Calculated properties

| formula | symmetry | system | method | remark | result |
|---|---|---|---|---|---|
| amorphous Ga-Zn-O with Ga:Zn = 2:1 | - | O atom (neighbours Ga at 1.86 Å (which has 4 O), Ga at 1.87 Å (4 O), Ga at 1.91 Å (4 O)), defect-free, melt-quenched sample 7 | DFT-r2SCAN | not checked against measurements; a learned potential made the glass | O 1s binding energy shift in the initial-state approximation, relative to the O mean in the pristine film 0.36 eV |
| C_i near the interface of nitrided SiO2 with polar-face 4H-SiC | - | 5.6 Å into the amorphous SiO2 from interface 2, the C face, (000-1), of 4H-SiC against nitrided SiO2, bonded to 2 O + 1 Si at charge +2, bonded to 1 O + 2 Si at charge -2 | HISS | one site in one model; a metastable level in HSE06; not converged with the cell's size; the same calculation in HSE06 missed its lab check | trap energy E_T − E_V for the +2/+1 transition, with E_V of 4H-SiC 1.51 eV |
| the reaction Mo(CH3)Cl4* + H* → MoCl4* + CH4* on Mo(111) | - | - | harmonic transition-state theory on optB88-vdW//rev-vdW-DF2 | the same calculation in rev-vdW-DF2 missed its lab check on barriers; the path may rise further; a lower minimum lies just before the saddle; only an estimate, as no saddle converged; further bonds break past the saddle | log10 of the forward rate constant in site⁻¹ s⁻¹ at 200 °C and unit coverages 11.3; log10 of the forward rate constant in site⁻¹ s⁻¹ at 300 °C and unit coverages 11.6; log10 of the forward rate constant in site⁻¹ s⁻¹ at 400 °C and unit coverages 11.8 |
| Pca2₁ ZrO2 with Ge on 6.25% and Sn on 6.25% of the cation sites | - | σ = 0, Zr28Ge2Sn2O64 SQS (one configuration), homogeneous P reversal through P4_2/nmc | DFT-PBEsol | the same calculation in r2SCAN+rVV10 missed its lab check; real films switch at far lower fields | intrinsic switching field from the maximum slope of the energy path, forward 9.9 MV/cm; E_c,int from the path's maximum slope, backward direction 6.7 MV/cm |
| InP | #216 | Ti substituting for In at the In core of a 30° Shockley partial, Burgers vector 1/6⟨112⟩, line along ⟨110⟩, glide plane (111), core structure: glide set, with its core atoms paired along the line, one defect per 16.7 Å of line | HSE06 on r2SCAN geometries | the same calculation in r2SCAN missed its lab check in Si | defect–dislocation binding energy for q = 0, positive for attraction 0.23 eV; defect–dislocation binding energy for q = +1, positive for attraction 0.50 eV |
| [Ba(C2O4)(OH)(H2O)6]⁻(aq) | - | dodecahedral, singlet, ligand bound by 1 carboxyl O; ligand, in any protonation state: oxalate | B3LYP-D4/C-PCM with 12 explicit outer waters | - | average Ba–O(carboxyl) bond length 2.765 angstrom; average Ba–OH bond length 2.795 angstrom; average Ba–OH₂ bond length 2.877 angstrom; count of donated hydrogen bonds to outer-sphere water 8; number of hydrogen bonds accepted from outer-sphere water molecules 9 |
| amorphous Al2O3 surface at a coverage of 7.2 OH per nm² | - | N atom (bonded to 2 C and Zr, and to Al of the surface) of intact adsorbed Zr(NEtMe)4, coverage 0.45 × 10¹⁴ cm⁻² | HSE06 ΔSCF on r2SCAN+rVV10 geometries | its lab check passed, but had no case like this; one small patch, and a learned potential made the glass; the surface is metastable, as it has a lower form; at best metastable, as a reacted form is lower; a bond of the surface opens | N 1s binding energy (referenced to the vacuum level of the adsorbate-free surface, calibrated to one measured line) 403.46 eV |
| α-cristobalite SiO2(101) with a single-silanol density of 4.9 nm⁻² | - | band of the bend of OH bonded to Si (the higher in wavenumber of 2 such; one mode per cell) at the reacting site before the step Zn-O-H* + Hf(NMe2)4 → Zn-O-Hf(NMe2)3* + HNMe2 (earlier: ZnMe2 binds at O-H and loses Me as CH4, then H2O replaces the grafted group's Me with OH, releasing CH4), 1.6 nm² surface cell | DFT-PBEsol | not checked against measurements; rough, from few k-points | infrared intensity per cell, sum of the two in-plane polarizations 55 km/mol |
| pre-reaction complex of the gas-phase ligand exchange NiCl2 + GeH4 → NiHCl + GeH3Cl | - | total spin 1 | ωB97M-V//ωB97X-D3(BJ) | not checked against measurements | enthalpy change from the free reactants at 298 K -26.3 kJ/mol |
| monoclinic Ga2O3 | - | Be_Ga, Ga sublattice position coordinated by 4 O atoms, mean separation 1.84 Å, total spin magnetization 1 μB (charge state 0), 0 μB (charge state -1) | DD-r2SCAN | such values missed their lab check | full width at half maximum of the emission band at 0 K for electron capture at charge 0 0.62 eV |
| near-interface V_O–H defect in the SiO2/GaN(1-100) stack | - | depth in a-SiO2 = 0.7 Å, relative to interface 1 | HISS | one site in one model; not checked against measurements | binding energy with respect to atomic H (positive = exothermic binding), q = +1 → +1 3.61 eV; binding energy relative to an isolated H atom with the Fermi level at midgap of GaN (positive = bound) 3.19 eV; E_b vs. free H atom (E_F = E_c of GaN, > 0 if bound) 1.16 eV |
| polar Pca2₁ phase of HfO2 with 6.25 cat.% Sr and compensating vacancies on 3.12% of O sites | - | Hf30Sr2O62 SQS (one configuration), (111) film strained biaxially by -2%, collective polarization reversal with role reversal of polar and spacer layers | HSE06 on r2SCAN+rVV10 geometries | not checked against measurements | polarisation switching barrier 69.8 meV per formula unit |
| Ge(100)-p(2×2) (clean, buckled dimers) | - | band of the symmetric N-C stretch of CH3 bonded to N (one mode per cell) at the reacting site after the step SiMe3(NMe2) → SiMe3* + NMe2*, 1.3 nm² surface cell | r2SCAN+rVV10 | the product may have lower forms | harmonic vibrational wavenumber ν̃ 955 cm^-1; harmonic wavenumber ν̃ of the deuterated analogue (D instead of H) 827 cm^-1 |
| reaction ReCl5(g) + Si2H6(g) → Re(SiH3)Cl4(g) + SiH3Cl(g) | - | - | r2SCAN-D4//ωB97X-D3(BJ) | not checked against measurements; strong spin-orbit coupling is left out | molar reaction enthalpy Δ_rH at T = 298 K -48.3 kJ/mol |
| silicon-doped wurtzite AlN (6.25% of the cation sites) with 2.08% compensating cation vacancies | - | (0001) film, +3% biaxial strain, one Al44Si3N48 SQS, lowest-barrier unconstrained switching path found, 48 f.u. | HSE06 on r2SCAN+rVV10 geometries | not checked against measurements | polarisation switching barrier 59.6 meV per formula unit |
| N on Si's site near the interface of pseudomorphic Si0.75Ge0.25 on Si(001) | - | 3.7 Å into Si from interface 1, 4-fold Si-coordinated site | HISS | one site in one model; the same calculation in HSE06 missed its lab check | ε(+1/0) − E_VBM, Si0.75Ge0.25 0.19 eV; ε(0/-1) − E_VBM, Si0.75Ge0.25 0.91 eV |